Computed values

At the PBEsol on HSE06 geometries level, a calcium substitutional on aluminum next to a zirconium substitutional on aluminum in α-alumina (charge +1, spin 1/2, about C1 symmetry, nucleus: Al with 6 O at 1.79 to 2.19 Å, 2.19 Å from the atom with the most spin) (remark: the isotropic part lacks core polarization) shows a ²⁷Al Fermi contact coupling A_iso of -13.9 MHz and a b(²⁷Al) = (A∥ − A_iso)/2 of 0.06 MHz.